Relaxed structures from a DFT study of the aqueous oxidation of the Si-H bond of Si(GeH3)F2-H (a cluster model of SiGe) by HO2⁻; 3 further explicit waters, multistep oxidation

They can include metastable forms and fragments. Learned potentials proposed many of the starting structures.

An intermediate (2 F, 1 Ge, 11 H, 5 O and 1 Si atoms, charge -1, singlet), relaxed in B3LYP-D4 in a continuum of water:
20
pbc="F F F"
F -1.378 -0.109 -1.822
Si -0.123 1.189 -1.609
F 1.053 2.448 -1.45
Ge -1.46 2.018 0.203
H -0.344 1.537 -3.036
O 0.01 -2.519 -0.436
O -1.419 -2.464 -0.634
O 0.327 -1.663 2.069
O 1.983 0.379 1.324
O 1.046 0.031 -1.226
H -2.843 2.535 -0.271
H -0.827 3.181 1.01
H -1.771 0.899 1.23
H -1.522 -1.582 -1.075
H 0.11 -2.26 0.528
H 0.783 -2.291 2.649
H 2.931 0.187 1.384
H 0.978 -0.932 1.908
H 1.76 0.298 0.364
H 0.706 -0.881 -1.112
